{"formula": "LaYRh2Ge4", "sg": "C2/m", "case": "Sn-for-Ge substitution (site 2 of 3), site fraction 1/16", "xc": "r2SCAN", "remark": "doubtful: a label or description may not fit the structure that was computed", "cell parameter a [Å]": 16.76}
{"formula": "beta-Y2Si2O7", "sg": "C2/m", "case": "Sn substituting for Si, 1 in 6", "xc": "r²SCAN+rVV10", "substitution energy [eV]": 5.22}
{"formula": "SrCa4Mg", "case": "(110) film, about 8 Å thick (on the ordered crystal's own axes), with Cd for the outermost Ca", "xc": "r2SCAN", "electron work function [eV]": 3.02}
{"formula": "Y2CuSe(100) slab", "sg": "Cmcm", "case": "film thickness 7.7 Å", "xc": "PBEsol", "electron work function [eV]": 2.91}